Computed values

Task: estimate the a collision-limit estimate on PBE0-D3(BJ) result for the gas-phase reaction B(SiH3)3 → B(SiH3)2 + SiH3 (remark: not checked against measurements).
Answer: upper limit of log10 k∞ (k∞ in s⁻¹) at 200 °C -18.7, upper limit of log10 k∞ (k∞ in s⁻¹) at 300 °C -12.3 and upper limit of log10 k∞ (k∞ in s⁻¹) at 400 °C -7.9